DFT-PBEsol predicts that the band of the antisymmetric C-H stretch of CH3 bonded to three Mo (one mode per cell) at the reacting site before the step Me* → CH2* + H* (earlier: Me is adsorbed alone) on clean Mo(110) (lateral cell size 1.1 nm²) (remark: not checked against measurements) has an IR intensity per cell with the field normal to the surface of 0.0 km/mol.
PBEsol on HSE06 geometries predicts that substitutional Cr on the Ga site (Cr_Ga) in gallium nitride (GaN) (-1 charge state, spin-2, near-C_3v symmetry) has a total spin population on the Cr atoms of 3.41 electrons, a total spin population on the Ga atoms of 0.25 electrons and a total spin population on the N atoms of 0.34 electrons.